Calculated properties

1. N/Mo(110) with 3.6 N atoms nm⁻² adsorbed on the originally clean surface, cell area 0.84 nm²: r2SCAN+rVV10 broken back-bond count per simulation cell 0.0